First-principles data

Q: What does DFT (PBEsol) give for CdMgS2 (R3m, no. 160) (-1.5% biaxial strain in the (10-10) plane) (remark: without LO-TO splitting)?
A: The highest phonon wavenumber at q = 0 (without LO–TO splitting) is 344 1/cm.

Q: What does DFT (PBE) give for AlGaO3 (R-3, no. 148) (R-3 order with 25% unlike pairs)?
A: The energy relative to the R3c ordering is -1.407 meV atom⁻¹.

Task: estimate the PET-OMAD-S (machine-learned potential) result for IrRhPt6 (P-6m2).
Answer: frequency of the lowest Γ-point optical mode (negative values denote imaginary frequencies) 48.59 1/cm

Task: estimate the DFT (PBEsol) result for NiPdTi2Si4 (Pm, no. 6).
Answer: DOS near EF (about ±0.2 eV) 0.452 states/eV per atom